Crystal	Space group	System	Method	Remark	Result	experiment
W₄SeS₇	Cm	(100) in-plane biaxial strain of -3%	r2SCAN+rVV10	-	computed lowest direct band-gap energy E_dir 1.486 eV	-
Mo₂Ta₂O₁₁	R3̄m	uniaxially strained by +2.25% along [112̄0], zero transverse strain	PBE+D3(BJ)	-	conduction-band effective mass 0.72 m0	-
B₂NP	P3m1	-	r²SCAN	-	computed lowest direct band-gap energy E_dir 1.067 eV	-
BiSb3S6	Cm	-	PBE+D3(BJ)	-	volume 24.2 Å³ per atom	-
In₃N₂P	P3m1	-	GGA-PBEsol	doubtful: the result may have an error that comes from the set-up or the analysis	average first-shell bond length around the In site 2.256 Å	-
Co	Im3̄m	-	DFT-LDA	-	crystallographic density Dx 9.611 g/cc; mean NN distance 2.365 Å; a 2.731 Å; mean Co-site bond distance (CN = 8) 2.365 Å	a = 2.827 Å (bcc); Co (α, hexagonal, P63/mmc): density = 8.9 g/cm³
InNaS₂	R3̄m	(0001) in-plane biaxial strain of +2.4%	DFT-LDA	-	E_strain 8.923 meV per atom; mean in-plane stress (negative in compression) 2.966 GPa	-
Mn	Fm3̄m	-	PET-OMat-S (machine-learned potential)	-	vL (polycrystal) 4.369 km s⁻¹; aggregate shear-wave velocity VS 2.720 km s⁻¹; Debye temperature ΘD from the average sound velocity 399.1 K	Mn (A12, I-43m): longitudinal speed of sound = 5560 m/s, or 5.56 km/s, transverse speed of sound = 3280 m/s; Mn (cubic): Debye temperature = 410 K (293 K, calorimetric)
Mo₃W	P2/m	-	DFT-LDA	-	D(E) averaged from about 0.2 eV below to about 0.2 eV above EF 0.581 states/eV per atom; average band velocity magnitude at EF 7.086 10⁵ m/s	-
NbZrN₂	R3̄m	-	GGA-PBEsol	-	volume 11.1 Å³ per atom	-
NbMo	Cmmm	+1.5% biaxial strain in the (100) plane	GGA-PBE	-	min. optical phonon freq. at Γ (imag. as negative) 183.2 1/cm	-
W₄TaC₅	P6̄m2	-	MACE-MPA-0 (machine-learned potential)	-	min. optical phonon freq. at Γ (imag. as negative) 75.27 1/cm	-